DFT results

Within r²SCAN on HSE06 geometries, Si on C's site next to vanadium (V, which isn't a vacancy) on Si's site in 4H-SiC in P63mc (4H polytype, charge 0, spin 1/2, on the quasi-cubic site of C and the quasi-cubic site of Si, about C1 symmetry, nucleus: Si with 4 C at 1.86 to 1.94 Å, 2.68 Å from the atom with the most spin) is found to have an integrated spin magnetization in the atom's Voronoi volume of 0.016 electrons.
Within r²SCAN on HSE06 geometries, C on O's site next to C on O's site in HfO2 in Pca21 (charge +1, spin 1/2, on the O site with 4 Hf at a mean 2.18 Å and the O site with 4 Hf at a mean 2.18 Å, about C1 symmetry, nucleus: C with 1 C at 1.31 Å and 4 Hf at 2.26 to 2.86 Å, part of the defect, 1.31 Å from the atom with the most spin) (remark: the electron may be partly the host's own) is found to have an integrated spin magnetization in the atom's Voronoi volume of 0.234 electrons.